DFT results

1. Sn5As6 (space group P-3m1), no spin: r²SCAN volume 27 Å³ per atom
2. monoclinic GaLaN8Si5 (space group Cm, No. 8): HSE volume 12 Å³ per atom